## chromium trioxide in Ama2, Ta_{Cr} center, 12.5% Ta doping
MS2 results
calculated widest gap near the Fermi level: 1.699 eV
calculated gap between filled and empty levels: 1.699 eV
experimental value: undoped CrO3 (Ama2): optical gap 2.0 eV (crystalline)

## Al3In2GaN6 in P1
DFT-PBE results
mean electronic relative permittivity: 5.818
long-wavelength refractive index (mean over directions): 2.412

## InAl2P3 in Cmc21
PBE+D3(BJ) results
calculated smallest direct gap: 1.879 eV

## zirconium (001) in Fm-3m, film thickness 9.1 Å
DFT-PBE results
work function: 3.92 eV
experimental value: Zr (α, P63/mmc): work function 4.05 eV

## TaWMo2 (110) in Fm-3m, film thickness 9.0 Å
DFT-PBE results
remark: doubtful
density of states within about 0.2 eV of the Fermi level: 0.693 states/eV per atom

## NaTlIn2C2 in P-6m2, Zn substituting for Tl, 1 in 4
DFT (r2SCAN) results
density of states within about 0.4 eV of the Fermi level: 0.256 states/eV per atom

## delta′-Ti2N in I41/amd, (110) surface, 5.8 Å film
DFT-PBE results
work function: 3.13 eV

## Ti3GeO8 in Cm, V_{O}^0 center (site 6 of 8), 36-atom supercell
DFT (r2SCAN) results
mean outward shift of the defect site's first shell of neighbours: 0.219 Å
largest shift of a host atom: 0.256 Å

## Y3TlZnAsP3 in R3m
rev-vdW-DF2 results
hole mass (harmonic mean over directions): 0.824 m_e

## Na7Al3O8 in P-1, Ga_{Al} center (site 2 of 3), 1/6 substitution
DFT (r2SCAN) results
calculated widest gap near the Fermi level: 3.440 eV
calculated gap between filled and empty levels: 3.440 eV

## SiO2 in C2
DFT-PBE results
lattice constant a: 7.664 Å
lattice constant b: 12.06 Å
lattice constant c: 4.963 Å
β of the conventional cell: 113.7 °

## NbW2S6 in Cm
PBE+D3(BJ) results
mean distance from W to its 6 nearest neighbours: 2.409 Å

## sinoite (disilicon dinitride oxide), (010) surface, film thickness 11.0 Å
DFT-PBEsol results
ionization energy: 6.62 eV

## Pb5S4Te in I4/m
DFT-PBE results
remark: doubtful: it includes the strain energy of another functional's geometry
formation energy: -0.49 eV/atom

## WMoN2 in Pmc21, Ta substituting for W, 12.5% Ta
DFT-PBEsol results
lattice constant a: 2.840 Å
lattice constant b: 4.927 Å
lattice constant c: 5.688 Å
mean distance from the doped site to its 6 nearest neighbours: 2.176 Å
change in volume per atom: 0.261 %

## C14 CaMg2
DFT (r2SCAN) results
density of states within about 0.4 eV of the Fermi level: 0.603 states/eV per atom